DFT results

[DFT (PBEsol)] Al2ScSi (I-4m2, tetragonal), neutral missing aluminum atom (VAl) (site 2 of 2), 36-atom cell: density of states within about 0.4 eV of the Fermi level = 0.430 states/eV per atom
[DFT (r2SCAN)] AuIr2Zn3 (Cmmm, orthorhombic), neutral missing iridium atom (VIr), 24-atom cell: density of states within about 0.4 eV of the Fermi level = 0.279 states/eV per atom
[DFT-LDA] IrO2 (Pa-3, cubic), palladium substituting for iridium (PdIr), 1 in 16: density of states within about 0.4 eV of the Fermi level = 0.611 states/eV per atom
[hybrid DFT (HSE06)] O5PPdSr (C2/c, monoclinic), neutral missing oxygen atom (VO) (site 3 of 3), 32-atom cell: density of states within about 0.4 eV of the Fermi level = 0.138 states/eV per atom
[r2SCAN+D3(BJ)-ATM] Pd3Pt12Ru (P4/mmm, tetragonal), neutral carbon in an interstitial position (C_i), 32-atom cell: density of states within about 0.4 eV of the Fermi level = 1.376 states/eV per atom
[DFT-LDA] Zr3S (P1), neutral S interstitial, 32-atom cell: density of states within about 0.4 eV of the Fermi level = 0.796 states/eV per atom
[SOGGA] AgAl6CuNi2 (P3m1, trigonal), neutral missing nickel atom (VNi) (site 1 of 2), 40-atom cell: density of states within about 0.4 eV of the Fermi level = 0.221 states/eV per atom
[hybrid DFT (HSE06)] CaIr4Zn8 (I4/mmm), neutral Zn vacancy (next to 4 Ir and 6 Zn), 26-atom cell: density of states within about 0.4 eV of the Fermi level = 0.300 states/eV per atom
[DFT (PBEsol)] Mo2Si4TiZr (Pmm2, orthorhombic), neutral oxygen in an interstitial position (O_i), 32-atom cell: density of states within about 0.4 eV of the Fermi level = 0.608 states/eV per atom
[r2SCAN+SOC] CInZr6 (R-3, rhombohedral): density of states within about 0.4 eV of the Fermi level = 0.881 states/eV per atom
[rMS-RPBEl] C5MoSi2Ti2 (P3m1, trigonal), hafnium substituting for titanium (HfTi) (site 1 of 2), 1 in 8: density of states within about 0.4 eV of the Fermi level = 0.301 states/eV per atom
[r2SCAN+SOC] Ca4GaP (P4/mmm, tetragonal), aluminum substituting for gallium (AlGa), 25% Al: density of states within about 0.4 eV of the Fermi level = 0.405 states/eV per atom
[HISS] Al4Ca5 (C2/m, monoclinic), neutral missing aluminum atom (VAl) (next to 1 Al), 36-atom cell: density of states within about 0.4 eV of the Fermi level = 0.498 states/eV per atom
[BEEF-vdW] Cu6Pt5 (P1, triclinic), neutral boron in an interstitial position (B_i), 33-atom cell: density of states within about 0.4 eV of the Fermi level = 0.561 states/eV per atom
[DFT (r2SCAN)] Ga2Pt9Ta (P4/mmm, tetragonal): density of states within about 0.4 eV of the Fermi level = 0.400 states/eV per atom
[r2SCAN+rVV10] Ca4Sr3 (I4/mmm, tetragonal): density of states within about 0.4 eV of the Fermi level = 1.321 states/eV per atom